According to r2SCAN, CuNpPO (space group P4/nmm) (ε = +2.4% along [001], all other strain components zero) has a magnetic moment of 0.8 μB per atom. At the PBE0-1/3 level, α-PbO (uniaxial strain ε = +2% along [110]) shows a theoretical bandgap energy of 3.1 eV. In experiments on unstrained PbO (tetragonal, P4/nmm), the band gap is 1.9 eV (indirect). At the PET-OMat-S (machine-learned potential) level, Al4CuNi4Ir (space group Cm) (-1.5% (100) biaxial strain) shows a strain energy of 5.025 meV atom⁻¹ and a mean in-plane normal stress in the tension-positive convention of -4.516 GPa. According to r2SCAN, Ti2AlLiO6 (space group Pmm2) has a volume of 13 Å³/atom. At the MACE-MPA-0 (machine-learned potential) level, NiCr2SrF8 (space group Cmmm) shows a lowest zone-centre optic mode frequency (negative when imaginary) of -221.4 cm⁻¹. According to OFR2, Cu3Au-type Ni3Pt (AFM, alternating (111) planes) has a density of states N(E) averaged over approximately EF ± 0.4 eV of 1.895 states/eV per atom, a largest single-site spin moment (m_max) of 0.337 μ_B and a relative energy E_rel (FM-initialized state taken as zero) of 41.65 meV per Ni atom. According to MACE-MPA-0 (machine-learned potential), Au2Ni7 (space group P-62m) has a modulus of rigidity (Hill average) of 30.37 GPa, an aggregate Young's modulus Y (VRH) of 85.52 GPa, an elastic stiffness coefficient c11 of 197.6 GPa, an elastic stiffness coefficient c12 of 159.9 GPa, an elastic stiffness coefficient c13 of 94.65 GPa and an elastic stiffness coefficient c33 of 300.9 GPa. According to PBEsol+SOC, Al5CoFe4 (space group P4/mmm) has a magnetic moment of 0.3 μB per atom. At the LDA level, Fe3Co2PdNi6 (space group Pm) shows a density of states N(E) averaged over approximately EF ± 0.4 eV of 1.205 states/eV per atom, a degree of spin polarisation around EF of -33.54 % and a largest single-site spin moment (m_max) of 2.646 μ_B. According to EAM (force field), AlW6Mo (space group R-3m) has a lowest zone-centre optic mode frequency (negative when imaginary) of 106.8 cm⁻¹. At the PBEsol level, Al3Ag4 (space group I4mm) (-1.2% (001) biaxial strain) (remark: doubtful) shows a density of states N(E) averaged over approximately EF ± 0.2 eV of 0.362 states/eV per atom. According to HSE06, RhTa5 (space group Cmmm) (uniaxial strain ε = +2% along [100]) has a density of states N(E) averaged over approximately EF ± 0.2 eV of 0.554 states/eV per atom, a strain energy of 3.702 meV atom⁻¹ and a stress along the uniaxial loading direction (positive for tension) of 2.940 GPa. At the SCAN+rVV10 level, Ni2PtRuGe2 (space group P4mm) shows a density of states N(E) averaged over approximately EF ± 0.2 eV of 0.754 states/eV per atom, a degree of spin polarisation around EF of -51.18 % and a largest single-site spin moment (m_max) of 0.856 μ_B. At the r²SCAN+rVV10 level, Fe5Si (space group C2/m) (spin-restricted) (remark: doubtful: it includes the strain energy of another functional's geometry) shows a relative energy vs. the run started from ferromagnetic order of 698.9 meV per Fe atom. At the MACE-MPA-0 (machine-learned potential) level, Ni2Ir4GaAl (space group P4/mmm) (remark: without LO-TO splitting) shows a highest-frequency Γ mode without LO–TO splitting of 296 cm⁻¹. According to PBEsol, Ga3Mn2 (space group P4/m) (spin-restricted) has a volume of 13 Å³/atom.